Computed values

MgTiTe₂ (magnesium titanium telluride) (P6₃/mmc, no. 194), at the lattice parameters of MgZrTe₂; PET-OMat-S (machine-learned potential); shear modulus (Hill average) 27.61 GPa; Young's modulus (Hill average) 68.22 GPa; elastic constant C11 74.67 GPa; elastic constant C12 20.63 GPa; elastic constant C13 28.49 GPa; elastic constant C33 83.91 GPa
SrNiPb3 (I4mm); PET-OMat-S (machine-learned potential); shear modulus (Hill average) 11.44 GPa; Young's modulus (Hill average) 31.66 GPa; elastic constant C11 67.60 GPa; elastic constant C12 35.95 GPa; elastic constant C13 33.97 GPa; elastic constant C33 64.49 GPa
InGaAl5As7 (R3m), on the lattice of InGaAl5P7; r2SCAN; shear modulus (Hill average) 42.03 GPa; Young's modulus (Hill average) 112.0 GPa; elastic constant C11 177.8 GPa; elastic constant C12 82.91 GPa; elastic constant C13 72.80 GPa
Ti3MoC4 (I4/mmm); PET-OMAD-S (machine-learned potential); shear modulus (Hill average) 162.9 GPa; Young's modulus (Hill average) 406.4 GPa; elastic constant C11 558.0 GPa; elastic constant C12 128.4 GPa; elastic constant C13 121.7 GPa; elastic constant C33 556.6 GPa
CaYCu₂Ga intermetallic (Imm2, no. 44), at the lattice parameters of CaYIr₂Ga; MACE-MPA-0 (machine-learned potential); shear modulus (Hill average) 18.85 GPa; Young's modulus (Hill average) 50.54 GPa; Poisson's ratio (Hill average) 0.341; longitudinal speed of sound in a polycrystal 3.846 km/s; transverse speed of sound in a polycrystal 1.891 km/s; elastic Debye temperature 230.9 K
HfTa₃O₆ (hafnium tantalum oxide) (R3̄, no. 148); PET-OMat-S (machine-learned potential); shear modulus (Hill average) 64.79 GPa; Young's modulus (Hill average) 167.9 GPa; elastic constant C11 222.6 GPa; elastic constant C12 100.5 GPa; elastic constant C13 91.63 GPa; elastic constant C33 222.2 GPa
LaRuN₂ (lanthanum ruthenium nitride) (P3₁21, no. 152); MACE-MPA-0 (machine-learned potential); shear modulus (Hill average) 31.35 GPa; Young's modulus (Hill average) 84.56 GPa; elastic constant C11 137.4 GPa; elastic constant C12 66.27 GPa; elastic constant C13 78.96 GPa; elastic constant C33 115.0 GPa
Mn₃Ni₂Cu intermetallic (P3m1, no. 156); PET-OMat-S (machine-learned potential); shear modulus (Hill average) 87.21 GPa; Young's modulus (Hill average) 223.8 GPa; elastic constant C11 305.3 GPa; elastic constant C12 127.7 GPa; elastic constant C13 86.77 GPa; elastic constant C33 335.2 GPa
C₄Br₆ (C2/m, no. 12); MACE-MPA-0+D3(BJ) (machine-learned potential) (remark: doubtful: it relaxed to a cell whose proportions differ from the given one's by over 8%); shear modulus (Hill average) 2.82 GPa; Young's modulus (Hill average) 7.38 GPa; Poisson's ratio (Hill average) 0.308
Hf₂PdSi₂ (hafnium palladium silicide) (C2/m, no. 12); PET-OMat-S (machine-learned potential); shear modulus (Hill average) 70.58 GPa; Young's modulus (Hill average) 184.6 GPa; Poisson's ratio (Hill average) 0.307; longitudinal speed of sound in a polycrystal 4.964 km/s; transverse speed of sound in a polycrystal 2.617 km/s; elastic Debye temperature 340.5 K
PtCo₈ intermetallic (I4/mmm, no. 139); EAM (force field); shear modulus (Hill average) 56.63 GPa; Young's modulus (Hill average) 153.8 GPa; elastic constant C11 282.8 GPa; elastic constant C12 95.15 GPa; elastic constant C13 162.0 GPa; elastic constant C33 215.9 GPa
HfPd₆Ag intermetallic (Amm2, no. 38); PET-OMat-S (machine-learned potential); shear modulus (Hill average) 52.22 GPa; Young's modulus (Hill average) 140.4 GPa; highest zone-centre vibration of the computed cell 198.8 cm⁻¹; energy relative to the P4/mmm order 7.051 meV/atom; Poisson's ratio (Hill average) 0.344; longitudinal speed of sound in a polycrystal 4.286 km/s
BaReF₆ (barium rhenium fluoride) (R3̄m, no. 166); SevenNet-0 (machine-learned potential); shear modulus (Hill average) 11.07 GPa; Young's modulus (Hill average) 30.86 GPa; elastic constant C11 59.34 GPa; elastic constant C12 44.41 GPa; elastic constant C13 36.81 GPa; elastic constant C33 81.09 GPa
NaTiPO₅ (C2/c, no. 15); SevenNet-0+D3(BJ) (machine-learned potential); shear modulus (Hill average) 53.22 GPa; Young's modulus (Hill average) 134.3 GPa; Poisson's ratio (Hill average) 0.262; longitudinal speed of sound in a polycrystal 7.023 km/s; transverse speed of sound in a polycrystal 3.990 km/s; elastic Debye temperature 588.7 K
Zr₃Zn₄Si₂ (zirconium zinc silicide) (P6̄2m, no. 189); PET-OMAD-S (machine-learned potential); shear modulus (Hill average) 46.98 GPa; Young's modulus (Hill average) 124.6 GPa; elastic constant C11 158.9 GPa; elastic constant C12 77.65 GPa; elastic constant C13 115.6 GPa; elastic constant C33 154.0 GPa
Ba₃TaS₆ (barium tantalum sulfide) (C2/m, no. 12); MACE-MPA-0 (machine-learned potential); shear modulus (Hill average) 11.31 GPa; Young's modulus (Hill average) 31.16 GPa; Poisson's ratio (Hill average) 0.377; longitudinal speed of sound in a polycrystal 3.663 km/s; transverse speed of sound in a polycrystal 1.626 km/s; elastic Debye temperature 174.9 K
EuPtAl₂ intermetallic (Cmcm, no. 63); PET-OMat-S (machine-learned potential); shear modulus (Hill average) 36.60 GPa; Young's modulus (Hill average) 93.20 GPa; Poisson's ratio (Hill average) 0.273; longitudinal speed of sound in a polycrystal 3.841 km/s; transverse speed of sound in a polycrystal 2.145 km/s; elastic Debye temperature 258.0 K
Nb₅Al₃C (niobium aluminum carbide) (P6₃/mcm, no. 193); PET-OMAD-S (machine-learned potential); shear modulus (Hill average) 80.65 GPa; Young's modulus (Hill average) 204.3 GPa; elastic constant C11 250.0 GPa; elastic constant C12 78.72 GPa; elastic constant C13 107.9 GPa; elastic constant C33 222.6 GPa
BeAg₂SiTe₃S (P1, no. 1); PET-OMat-S (machine-learned potential); shear modulus (Hill average) 18.52 GPa; Young's modulus (Hill average) 49.22 GPa; Poisson's ratio (Hill average) 0.328; longitudinal speed of sound in a polycrystal 3.692 km/s; transverse speed of sound in a polycrystal 1.866 km/s; elastic Debye temperature 210.1 K
Pb₃SnSeTe₃ (R3m, no. 160); MACE-MPA-0 (machine-learned potential); shear modulus (Hill average) 18.34 GPa; Young's modulus (Hill average) 47.00 GPa; elastic constant C11 61.86 GPa; elastic constant C12 21.89 GPa; elastic constant C13 26.80 GPa; elastic constant C33 48.91 GPa
In₃Ga₂PSb₄ (Imm2, no. 44); PET-MAD-S 1.6 (machine-learned potential); shear modulus (Hill average) 25.13 GPa; Young's modulus (Hill average) 64.30 GPa; Poisson's ratio (Hill average) 0.279; Vickers hardness (empirical estimate) 3.795 GPa; longitudinal speed of sound in a polycrystal 3.878 km/s; transverse speed of sound in a polycrystal 2.147 km/s
Rb₂LiGaF₆ (rubidium lithium gallium fluoride) (Fm3̄m, no. 225); PET-MAD-S 1.6 (machine-learned potential); shear modulus (Hill average) 20.28 GPa; Young's modulus (Hill average) 53.51 GPa; elastic constant C11 58.22 GPa; elastic constant C12 45.05 GPa; elastic constant C44 41.08 GPa; Poisson's ratio (Hill average) 0.320
SrLa₂HfO₆ (strontium lanthanum hafnium oxide) (R3̄, no. 148); SevenNet-l3i5 (machine-learned potential); shear modulus (Hill average) 51.79 GPa; Young's modulus (Hill average) 131.4 GPa; elastic constant C11 193.8 GPa; elastic constant C12 84.11 GPa; elastic constant C13 41.71 GPa; elastic constant C33 147.7 GPa
Mo2IrGe2 (P4/mbm); MACE-MPA-0 (machine-learned potential); shear modulus (Hill average) 70.32 GPa; Young's modulus (Hill average) 190.1 GPa; elastic constant C11 332.3 GPa; elastic constant C12 201.3 GPa; elastic constant C13 184.5 GPa; elastic constant C33 210.4 GPa
B₄As₃N (P4̄3m, no. 215); LDA; shear modulus (Hill average) 155.8 GPa; Young's modulus (Hill average) 362.5 GPa; elastic constant C11 347.1 GPa; elastic constant C12 95.92 GPa; elastic constant C44 179.9 GPa
Ti₂MnIr₂PdAl₂ (P4̄m2, no. 115); MACE-MPA-0 (machine-learned potential); shear modulus (Hill average) 62.35 GPa; Young's modulus (Hill average) 167.2 GPa; elastic constant C11 296.9 GPa; elastic constant C12 96.37 GPa; elastic constant C13 162.2 GPa; elastic constant C33 175.2 GPa
Na₂AgP (sodium silver phosphide) (Cmcm, no. 63); PET-OMAD-S (machine-learned potential); shear modulus (Hill average) 17.04 GPa; Young's modulus (Hill average) 43.45 GPa; Poisson's ratio (Hill average) 0.275; longitudinal speed of sound in a polycrystal 3.896 km/s; transverse speed of sound in a polycrystal 2.170 km/s; elastic Debye temperature 259.9 K
Ca₂GeAs₂ (Cmc2₁, no. 36); PET-OMat-S (machine-learned potential); shear modulus (Hill average) 18.41 GPa; Young's modulus (Hill average) 48.47 GPa; Poisson's ratio (Hill average) 0.317; longitudinal speed of sound in a polycrystal 4.114 km/s; transverse speed of sound in a polycrystal 2.131 km/s; elastic Debye temperature 243.6 K
Ga₂SeTe₂ (Imm2, no. 44); PET-OMAD-S+D3(BJ) (machine-learned potential); shear modulus (Hill average) 23.79 GPa; Young's modulus (Hill average) 58.50 GPa; Poisson's ratio (Hill average) 0.230; longitudinal speed of sound in a polycrystal 3.403 km/s; transverse speed of sound in a polycrystal 2.016 km/s; elastic Debye temperature 221.9 K
NaAuCl₄ (sodium gold chloride) (C2/c, no. 15); MACE-MPA-0 (machine-learned potential); shear modulus (Hill average) 3.75 GPa; Young's modulus (Hill average) 9.77 GPa; Poisson's ratio (Hill average) 0.302; longitudinal speed of sound in a polycrystal 1.962 km/s; transverse speed of sound in a polycrystal 1.044 km/s; elastic Debye temperature 112.9 K
Li8SnSiO8 (Amm2); MACE-MPA-0 (machine-learned potential); shear modulus (Hill average) 46.67 GPa; Young's modulus (Hill average) 117.8 GPa; Poisson's ratio (Hill average) 0.262; longitudinal speed of sound in a polycrystal 6.992 km/s; transverse speed of sound in a polycrystal 3.970 km/s; elastic Debye temperature 604.1 K
MgZrN₂ (magnesium zirconium nitride) (P3m1, no. 156); r2SCAN; shear modulus (Hill average) 74.18 GPa; Young's modulus (Hill average) 195.2 GPa; elastic constant C11 340.8 GPa; elastic constant C12 130.4 GPa; elastic constant C13 73.90 GPa